DFT results

adsorbate-free monoclinic HfO2(001) surface, ordered monolayer of the thiol C11H25NS (R-SH → RS* + H*, R = 11-aminoundecyl, H* on a surface anion), 2.53 molecules per nm², 2 per cell / rev-vdW-DF2 (remark: this kind of calculation missed its lab check) / adlayer thickness from the outermost atom of the uncoated surface to that of the adsorbates, disregarding hydrogen 8.9 Å
pristine Au(111), ordered monolayer of the sulfonic acid C10H5F17O3S (R-SO3H → RSO3* + ½ H2, R = 1H,1H,2H,2H-perfluorodecyl), 2.75 molecules per nm², 1 per cell / rev-vdW-DF2 (remark: this kind of calculation missed its lab check; without the herringbone reconstruction) / adlayer thickness from the outermost atom of the uncoated surface to that of the adsorbates, disregarding hydrogen 13.1 Å